At the RPBE level, Cl diffusion along the coincidence interface of Ir(111) with Ti-terminated TiN(111) (matched at 16:13 surface cells, rotated by 13.9°, TiN strained by 0.8% and 0.8%) (remark: the same calculation in r2SCAN missed its lab check; an idealized interface) shows a migration barrier of the pair of substitutional Cl and a vacancy on Ir sites (along [-101]) of 3.56 eV, a migration barrier of the pair of substitutional Cl and a vacancy on Ir sites (along [1-21]) of 3.56 eV, a migration barrier of the Cl interstitial or interstitialcy (along [-101]) of 1.80 eV and a migration barrier of the Cl interstitial or interstitialcy (along [1-21]) of 1.80 eV.